First-principles data

RuRh5Al6 [Immm], (0 0 1) face, film thickness 12.6 Å | r2SCAN+D3(BJ)-ATM | work function 4.79 eV
Sr2RhZn [R3m], (11-20) face, film thickness 6.5 Å | DFT-PBEsol | work function 3.06 eV
Nb5AlSn2 [I4/mcm], (1 0 1) face, film thickness 11.6 Å | DFT-HSE06 | work function 4.06 eV
MgScNi [Cmcm], (0 0 1) face, film thickness 5.7 Å | DFT-PBEsol | work function 3.68 eV
NiAu2Zn2 [C2/m], (0 0 1) face, film thickness 15.9 Å | DFT-PBEsol | work function 4.43 eV
CoPtNi2 [P4mm], (1 1 0) face, film thickness 3.7 Å | DFT-HSE06 (remark: doubtful) | work function 4.89 eV
tungsten digermanide (WGe2) [I4/mmm], (1 0 1) face, film thickness 9.2 Å | DFT-HSE06 | work function 4.85 eV
Ti3Ga [Pmmn], (1 0 0) face, film thickness 4.6 Å | WC | work function 3.97 eV